Computed values

Compound	Space group	Case	Theory	Result
CoNiSi4 (cobalt nickel silicide)	R-3m, No. 166	-	GFN1-xTB (tight binding)	mean atomic volume 14 Å³ per atom
NbW	Cmmm	at 3 GPa	PET-OMat-S (machine-learned potential)	frequency of the lowest Γ-point optical mode (negative values denote imaginary frequencies) 154.6 cm^-1
ThFe2H2 (thorium iron hydride)	P6/mmm, No. 191	-	r2SCAN+rVV10	magnetic moment 0.9 μB per atom
intermetallic Fe2CoPd	P4/mmm, No. 123	-	PBEsol	formation energy per atom 0.1 eV per atom